| Crystal | Theory | Remark | Cahill-Watson-Pohl minimum thermal conductivity at room temperature [W/m·K] | Cahill-Pohl lower limit to the thermal conductivity at high T [W/m·K] | Longitudinal wave velocity [km/s] | vT [km/s] |
|---|---|---|---|---|---|---|
| a-Al0.7Hf0.3O0.967N0.455 | r2SCAN+rVV10 | a learned potential made the glass | 1.2 | 1.5 | 6.42 | 3.45 |